Simulation summary

With r2SCAN+rVV10, we obtain for P42/nmc tetragonal Hf0.5Zr0.5O2 containing 12.5% gadolinium and 12.5% tantalum on the metal sites (fully relaxed Hf12Zr12Gd4Ta4O64 supercell, one special quasi-random structure) an effective coordination number of Ta of 4.9, a mean bond length of Ta of 1.951 Å, an effective coordination number of O of 3.1 and a mean bond length of O of 2.134 Å. With r2SCAN+rVV10, we obtain for (La, Ta):Hf0.5Zr0.5O2, antipolar orthorhombic Pbca, La/(all cations) = 3.12%, Ta/(all cations) = 3.12% (fully relaxed Hf15Zr15LaTaO64 supercell, one special quasi-random structure) an effective coordination number of Ta of 6.7, a mean bond length of Ta of 2.050 Å, an effective coordination number of O of 3.4 and a mean bond length of O of 2.139 Å.